DFT results

r2SCAN meta-GGA gives YScIn2N4 (#166) (uniaxial [11-20] strain of -4.5%) a wavenumber of the lowest-lying optical phonon at the Brillouin zone centre (negative if imaginary) of 78.31 1/cm, an average ε_∞ of 7.940 and a direction-averaged n(0) of 2.818.
PW91 predicts that SnPbSi6 (R3m) has a wavenumber of the lowest-lying optical phonon at the Brillouin zone centre (negative if imaginary) of 43.67 1/cm.
SevenNet-l3i5 (machine-learned potential) predicts that a two-dimensional crystal of SnO (biaxially strained in plane by +2%) has a wavenumber of the lowest-lying optical phonon at the Brillouin zone centre (negative if imaginary) of 87.05 1/cm.
GFN1-xTB (tight binding) gives B5N2As3 (Imm2) a wavenumber of the lowest-lying optical phonon at the Brillouin zone centre (negative if imaginary) of 150.5 1/cm.
GGA-PBE predicts that IrRuCo2 (#123) has a wavenumber of the lowest-lying optical phonon at the Brillouin zone centre (negative if imaginary) of 142.9 1/cm.
r2SCAN meta-GGA predicts that HfN (#194) has a wavenumber of the lowest-lying optical phonon at the Brillouin zone centre (negative if imaginary) of 141.2 1/cm.
r2SCAN meta-GGA predicts that BaSnP2O8 (C2/m) has a wavenumber of the lowest-lying optical phonon at the Brillouin zone centre (negative if imaginary) of 54.57 1/cm, an average ε_∞ of 2.782 and a direction-averaged n(0) of 1.668.
MACE-MPA-0 (machine-learned potential) gives La2Ni8ZnGa (#187) a wavenumber of the lowest-lying optical phonon at the Brillouin zone centre (negative if imaginary) of 54.13 1/cm.
PET-OMAD-S (machine-learned potential) gives SbGaAl2N4 (#111) a wavenumber of the lowest-lying optical phonon at the Brillouin zone centre (negative if imaginary) of 59.08 1/cm.
GGA-PBEsol gives Sn2SSe (#156) a wavenumber of the lowest-lying optical phonon at the Brillouin zone centre (negative if imaginary) of 45.90 1/cm.
PET-OMat-S (machine-learned potential) gives HfIrSi2 (#51) a wavenumber of the lowest-lying optical phonon at the Brillouin zone centre (negative if imaginary) of 21.62 1/cm.
DFT-LDA gives Li2SrGeS4 (#121) ((001) plane strained biaxially by +0.8%) a wavenumber of the lowest-lying optical phonon at the Brillouin zone centre (negative if imaginary) of 104.8 1/cm, an average ε_∞ of 5.315 and a direction-averaged n(0) of 2.305.
r2SCAN meta-GGA predicts that a sheet of WTeSe has a wavenumber of the lowest-lying optical phonon at the Brillouin zone centre (negative if imaginary) of 81.74 1/cm.
r2SCAN meta-GGA predicts that PtAl2 (I4/mmm) has a wavenumber of the lowest-lying optical phonon at the Brillouin zone centre (negative if imaginary) of 154.8 1/cm.
PET-OMat-S (machine-learned potential) gives CaBi2Pb (#123) a wavenumber of the lowest-lying optical phonon at the Brillouin zone centre (negative if imaginary) of 47.19 1/cm.
SevenNet-l3i5 (machine-learned potential) gives CdZn3O4 (#8) a wavenumber of the lowest-lying optical phonon at the Brillouin zone centre (negative if imaginary) of 64.31 1/cm.
GFN1-xTB (tight binding) gives wurtzite SiGe (uniaxial [11-20] strain of -1.2%) a wavenumber of the lowest-lying optical phonon at the Brillouin zone centre (negative if imaginary) of 62.00 1/cm.
r2SCAN meta-GGA gives epsilon-TiH2 (#139) (ε_biax = +1.6% in the (001) plane, all other strains zero) a wavenumber of the lowest-lying optical phonon at the Brillouin zone centre (negative if imaginary) of 1024 1/cm.
SevenNet-0+D3(BJ) (machine-learned potential) predicts that Na3AlGeSe (#46) has a wavenumber of the lowest-lying optical phonon at the Brillouin zone centre (negative if imaginary) of 56.16 1/cm.
MACE-MPA-0 (machine-learned potential) gives CaC2-type LaC2 ([001] axis strained by +1.6%, remaining dimensions unchanged) a wavenumber of the lowest-lying optical phonon at the Brillouin zone centre (negative if imaginary) of 255.8 1/cm.
SevenNet-l3i5 (machine-learned potential) predicts that rocksalt AlN (uniaxial [111] strain of +1%) has a wavenumber of the lowest-lying optical phonon at the Brillouin zone centre (negative if imaginary) of 372.1 1/cm.
MACE-MPA-0 (machine-learned potential) predicts that SrHfSe3 (Pm-3m) has a wavenumber of the lowest-lying optical phonon at the Brillouin zone centre (negative if imaginary) of -52.97 1/cm.
PET-OMAD-S (machine-learned potential) predicts that Sn2Si4C3Ge3 (#156) has a wavenumber of the lowest-lying optical phonon at the Brillouin zone centre (negative if imaginary) of 46.83 1/cm.
GGA-PBEsol predicts that Lu (P63/mmc) has a wavenumber of the lowest-lying optical phonon at the Brillouin zone centre (negative if imaginary) of 73.18 1/cm.
rev-vdW-DF2 predicts that 2H-MoTe2 (#194) ([11-20] axis strained by +2%, remaining dimensions unchanged) has a wavenumber of the lowest-lying optical phonon at the Brillouin zone centre (negative if imaginary) of 23.34 1/cm.
r2SCAN meta-GGA predicts that Sr2NbZrO6 (P4/mmm) has a wavenumber of the lowest-lying optical phonon at the Brillouin zone centre (negative if imaginary) of 48.86 1/cm.
PET-OMat-S (machine-learned potential) predicts that RhNiAl2 (#123) (ε_biax = -3.6% in the (001) plane, all other strains zero) has a wavenumber of the lowest-lying optical phonon at the Brillouin zone centre (negative if imaginary) of 167.8 1/cm.
MACE-MPA-0 (machine-learned potential) predicts that NbTaRuCo5 (Pmm2) has a wavenumber of the lowest-lying optical phonon at the Brillouin zone centre (negative if imaginary) of 104.8 1/cm.
r2SCAN meta-GGA gives In2GaAs3 (#44) (shear strain of +6.75% between the [001] and [100] directions) a wavenumber of the lowest-lying optical phonon at the Brillouin zone centre (negative if imaginary) of 55.06 1/cm.
GFN1-xTB (tight binding) predicts that B6As5N (#157) has a wavenumber of the lowest-lying optical phonon at the Brillouin zone centre (negative if imaginary) of 149.3 1/cm.
SevenNet-l3i5 (machine-learned potential) gives Ti6VSiC4 (#187) a wavenumber of the lowest-lying optical phonon at the Brillouin zone centre (negative if imaginary) of 59.77 1/cm.
r2SCAN meta-GGA gives a two-dimensional crystal of Bi2Te3 (biaxially strained in plane by +2.25%) a wavenumber of the lowest-lying optical phonon at the Brillouin zone centre (negative if imaginary) of 35.04 1/cm.